Computed values

Ta2O3(SO3)2 [P21/c]
functional: r²SCAN
elastic stiffness C44: 53.2 GPa
elastic stiffness C55: 58.5 GPa
elastic stiffness C66: 34.8 GPa
elastic stiffness C15: -1.4 GPa
elastic stiffness C25: -1.2 GPa
elastic stiffness C35: -2.3 GPa

Na2NpHfS4 [P2/m]
functional: r²SCAN
volume: 21.6 Å³ per atom

ZrCoP [P21/m]
functional: r²SCAN
CIELAB lightness L*: 77
CIE 1976 a* coordinate: 2
CIELAB b* (+ yellow, − blue): 2
chroma (C*ab): 3

IrGa [C2/m]
functional: r²SCAN
ρ × λ (worst axis): 36.6 ×10⁻¹⁶ Ω m²

MnV2Te4 [Fd-3m]
functional: r2SCAN+rVV10
calculated band gap in the semiconducting spin channel: 1.64 eV

Rh2IrAu [P4/mmm]
functional: r²SCAN
average Bader volume per Rh atom: 13.8 Å^3
average Bader volume per Ir atom: 14.7 Å^3
average Bader volume per Au atom: 16.7 Å^3

SrTa2Nb2O6 [P4/mmm]
functional: r²SCAN
bare conduction-electron plasma energy Ep: 3.36 eV
unscreened plasma energy (minimum over polarisation directions): 3.10 eV
first (lowest) plasmon energy: 13.56 eV
solar-weighted absorptance of an optically thick sample: 61 %
visible light transmittance of a 10 nm film: 35 %
bandwidth of hyperbolic dispersion: 0.00 eV

La2MnRh4Sb3 [P-4m2]
functional: r²SCAN
La 5d PDOS at EF (states/eV/La atom): 0.57
La 4f PDOS at EF (states/eV/La atom): 0.066
Mn 3d PDOS at EF (states/eV/Mn atom): 0.24
Rh 4d PDOS at EF (states/eV/Rh atom): 0.50
Sb 5s PDOS at EF (states/eV/Sb atom): 0.016
Sb 5p PDOS at EF (states/eV/Sb atom): 0.28

Sc3Al2Ge4 [C2/m]
functional: r²SCAN
elastic stiffness C11: 143 GPa
elastic stiffness C12: 43.8 GPa
elastic stiffness C13: 45.2 GPa
elastic stiffness C22: 158 GPa
elastic stiffness C23: 71.5 GPa
elastic stiffness C33: 125 GPa

La8GaGe2 [C2/m]
functional: r²SCAN
5d orbital population per La atom (occupied states): 2.3
EF-referenced center of mass of the occupied La 5d partial DOS: -1.35 eV
4f orbital population per La atom (occupied states): 0.1
EF-referenced center of mass of the occupied La 4f partial DOS: -0.97 eV
4s orbital population per Ga atom (occupied states): 1.2
EF-referenced center of mass of the occupied Ga 4s partial DOS: -5.91 eV

Ta2MoTe6 [Cm]
functional: r2SCAN+rVV10
5d orbital population per Ta atom (occupied states): 4.1
EF-referenced center of mass of the occupied Ta 5d partial DOS: -2.32 eV
4d orbital population per Mo atom (occupied states): 5.4
EF-referenced center of mass of the occupied Mo 4d partial DOS: -2.15 eV
5s orbital population per Te atom (occupied states): 1.8
EF-referenced center of mass of the occupied Te 5s partial DOS: -11.20 eV

C10H22N4O10 [C2]
functional: r2SCAN+rVV10
valence-band separation Ev1 − Ev2: 0.13 eV

C20H18N4NiO6 [P-1]
functional: r2SCAN+rVV10
elastic stiffness C44: 11.5 GPa
elastic stiffness C55: 10.3 GPa
elastic stiffness C66: 17.7 GPa
elastic stiffness C14: 0.7 GPa
elastic stiffness C15: 5.6 GPa
elastic stiffness C16: 2.7 GPa

Ta6NbW5 [Immm]
functional: r²SCAN
dNN(Ta–W): 2.79 angstrom
dNN(Ta–Nb): 2.82 angstrom

MnPtCuZn [F-43m]
functional: r²SCAN
formation energy: -0.37 eV atom⁻¹

SrNi9P5 [P63/mmc]
functional: r²SCAN
interband ε2 at 3 eV: 10
interband ε2 at 5 eV: 7.4

K2NaOI [P4/mmm]
functional: r2SCAN+rVV10
main component Vzz of the EFG tensor at I: -6.21 ×10²¹ V/m²
asymmetry parameter η of the I EFG tensor: 0.00
I quadrupolar coupling magnitude: 103 MHz
highest ν_NQR(I): 31.0 MHz

C16H32CoN2O16P4 [P-1]
functional: r2SCAN+rVV10
electron effective mass mn* (density of states): 12 m_0
conduction-band effective DOS at room temperature: 9.9e+20 cm⁻³
energy offset of the next same-spin conduction band: 1.22 eV
energy of the opposite-spin conduction band minimum above the CBM: 1.40 eV
density of states effective mass of holes: 13 m_0
effective valence band density of states (300 K): 1.1e+21 cm⁻³

KBaAuS2 [P2/c]
functional: r2SCAN+rVV10
me* along [101]: 0.34 m_0
electron effective mass along [010]: 0.65 m_0
effective mass of electrons at an angle of 8° to [10−1]: 1.4 m_0

C11H15NO2 [P21]
functional: r2SCAN+rVV10
volume: 8.1 Å³ per atom

Cu2ZnSi [R3m]
functional: r²SCAN
plasma energy ħω_p: 6.64 eV
Fermi velocity vF (rms): 9.60 ×10⁵ m/s
ρλ: 11.2 ×10⁻¹⁶ Ω m²
lowest plasma frequency ωp: 5.88 eV
maximum plasma frequency: 6.99 eV
figure of merit ρλ along the optimal transport axis: 10.2 ×10⁻¹⁶ Ω m²

CsAuUS3 [Cmcm]
functional: r2SCAN+rVV10
volume: 27.0 Å³ per atom

Rb2NaNiF6 [I4/mmm]
functional: r2SCAN+U
net magnetization: 0.081 T

Na2BiSnBr8 [P2/m]
functional: r2SCAN+rVV10
effective mass of electrons at an angle of 5° to [101]: 1.1 m_0
electron effective mass along [010]: 8.2 m_0
effective mass of electrons at an angle of 8° to [10−1]: 11 m_0

Zr6Co2In [Immm]
functional: r²SCAN
average Bader volume per Zr atom: 18.7 Å^3
average Bader volume per Co atom: 20.6 Å^3
average Bader volume per In atom: 29.6 Å^3

Ac2MnSbS6 [P21/c]
functional: r²SCAN
dNN(Mn–S): 2.46 angstrom
dNN(Sb–S): 2.60 angstrom
dNN(Ac–S): 3.00 angstrom

Tl3ErBi2Se6 [C2/m]
functional: r2SCAN+rVV10 shifted to the HSE06 gap
static index of refraction (electronic only): 3.47
ion-clamped dielectric constant: 12.0
RI at 589 nm: 4.53
long-wavelength refractive-index anisotropy: 0.076
double refraction for 589 nm light: 0.230
photon energy at which the direct absorption coefficient reaches 1 μm⁻¹: 1.86 eV

LiTl(IO3)4 [P-1]
functional: r2SCAN+SOC
valence-band spin splitting: 0.00 meV
linear spin-splitting coefficient for holes: 0.00 eV Å
conduction-band spin splitting: 0.00 meV
CB spin-splitting coefficient α: 0.00 eV Å

BaLaAuSeS2 [Cmcm]
functional: r2SCAN+rVV10
formation energy: -1.85 eV atom⁻¹

ordered Hf0.875Ti0.125O2 [P1]
functional: r²SCAN
electron effective mass m*: 21.00 m_0

Cs2GaH3P4O14 [P21/c]
functional: r²SCAN
average Bader volume per Cs atom: 37.4 Å^3
average Bader volume per Ga atom: 6.7 Å^3
average Bader volume per H atom: 1.2 Å^3
average Bader volume per P atom: 2.8 Å^3
average Bader volume per O atom: 16.8 Å^3

NiRhPt [Cmcm]
functional: r²SCAN
net magnetization: 0.64 T
spin polarization ratio at the Fermi level: -42 %